DFT results

r2SCAN meta-GGA predicts that an O atom (bonded to 2 In and 1 Ga; 2.74 Å from the defect) at an O vacancy holding one H (charge -1; as H on metal; the missing O was bonded to 1 In, 1 Ga and 2 Zn; nearest metals Ga at 1.8 Å, Zn at 1.8 Å, In at 2.4 Å, Zn at 2.4 Å and Ga at 2.6 Å) in a-InGaZnO (In:Ga:Zn = 3:2:1) (remark: not checked against measurements; a learned potential made the glass; it may ionize in a larger cell; metals trap two of the electrons, and in HSE06 such forms are almost never as stable as charge +1; without the cell's charged background, about 0.2 eV higher per unit of positive charge; with the core hole its sign may differ) has an initial-state oxygen 1s core-electron binding energy minus its mean value in the film without defects of -0.23 eV and an O 1s binding energy shift in the initial-state approximation, relative to the same atom without the defect of 0.24 eV.
r2SCAN meta-GGA predicts that C on Si's site with added H near the SiO2/4H-SiC(11-20) interface (6.8 Å into the 4H-SiC from interface 1) (remark: one site in one model; not checked against measurements) has a passivation reaction energy E_r w.r.t. H2 molecules, with the Fermi energy at the centre of the 4H-SiC band gap (negative values exothermic) of 0.56 eV.